DFT results

Task: estimate the r2SCAN molecular dynamics result for the recoil ejection of Hf from the surface of rearranged form of bare monoclinic HfO2(001), then modified (O replaced by S: 8.5 per nm²) (kick along the outward normal to the Hf atom, which has 2 Hf-O and 4 Hf-S bonds to the surface and lies 1.38 Å below the highest atom, 1.06 nm² cell at 0 K, one trajectory after a recoil of 14.1 eV) (remark: may be off, as the trajectory didn't conserve energy well).
Answer: potential energy change at 14.71 fs 1.78 eV, potential energy change at 27.79 fs 2.73 eV, potential energy change at 45.26 fs 3.88 eV, potential energy change at 63.25 fs 5.56 eV, potential energy change at 81.25 fs 6.54 eV and potential energy change at 102.25 fs 7.58 eV